Simulation summary

| formula | space group | functional | field gradient Vzz (Sc) [×10²¹ V/m²] | field gradient's asymmetry (Sc) | quadrupole coupling size (Sc) [MHz] | highest NQR line (Sc) [MHz] | field gradient Vzz (Cr) [×10²¹ V/m²] | field gradient's asymmetry (Cr) |
|---|---|---|---|---|---|---|---|---|
| cesium scandium chromium selenide Cs3Sc2CrSe6 | C2/m, no. 12 | r2SCAN+rVV10 | 0.80 | 0.10 | 4.27 | 0.914 | -0.31 | 0.75 |